First-principles data

reaction Ru(C2H5)Cp(CO)2* + O* → Ru(CH3CH)Cp(CO)2* + OH* on Ru(10-15); r2SCAN+rVV10//rev-vdW-DF2 (remark: this method puts whole depositions too far uphill); ΔE_rxn (species adsorbed separately) -0.23 eV
CH₃N(CH)CH₂* + O* -> CH₃N(C)CH₂* + OH* on Mo (110); RPBE//rev-vdW-DF2 (remark: not checked against measurements); ΔE_rxn (species adsorbed separately) 0.74 eV